crystal, case, functional, remark, isotropic hyperfine parameter for ⁶⁹Ga [MHz], smallest-magnitude principal component of the ⁶⁹Ga HFC tensor [MHz], ⁶⁹Ga hyperfine principal value (intermediate in magnitude) [MHz], ⁶⁹Ga hyperfine principal value (largest in magnitude) [MHz]
amorphous InGaZnO4 of low density (5.53 g/cm³), "Ga atom (neighbours O at 1.82, 1.86 and 1.88 Å; nearest metal In at 2.97 Å; 3.99 Å from the defect) with the most spin in its sphere at an O vacancy (charge +1; the missing O was bonded to 1 Ga and 2 Zn; nearest metals Ga at 1.8 Å, Zn at 1.9 Å, Zn at 2.2 Å, Zn at 3.2 Å and Zn at 3.5 Å)", r2SCAN, not checked against measurements; a learned potential made the glass; this method's Ga and In couplings were 30 to 70% too small in two measured radicals; the isotropic part lacks core polarization; this form is never the stable one in HSE06, 1633, 1572, 1577, 1750
glassy Ga2O3, "Ga atom (neighbours O at 1.89, 1.89, 1.90, 1.95 and 2.14 Å; nearest metal Ga at 2.87 Å; 4.27 Å from the defect) at an O vacancy holding one H (charge 0; as H on metal; the missing O was bonded to 3 Ga; nearest metals Ga at 1.6 Å, Ga at 1.8 Å, Ga at 2.0 Å, Ga at 3.2 Å and Ga at 3.4 Å)", r2SCAN, not checked against measurements; a learned potential made the glass; this method's Ga and In couplings were 30 to 70% too small in two measured radicals; the isotropic part lacks core polarization; this form is never the stable one in HSE06, 86.8, 83.7, 84.1, 92.6
amorphous Ga-Zn-O with Ga:Zn = 5:1, "Ga atom (neighbours O at 1.80, 1.88 and 1.88 Å; nearest metal Ga at 2.67 Å; 1.84 Å from the defect) with the most spin in its sphere at an O vacancy holding one H (charge 0; as H on metal; the missing O was bonded to 3 Ga; nearest metals Ga at 1.5 Å, Ga at 1.8 Å, Ga at 2.1 Å, Ga at 3.2 Å and Ga at 3.7 Å)", r2SCAN, not checked against measurements; a learned potential made the glass; this method's Ga and In couplings were 30 to 70% too small in two measured radicals; the isotropic part lacks core polarization; this form is never the stable one in HSE06, 1605, 1533, 1535, 1746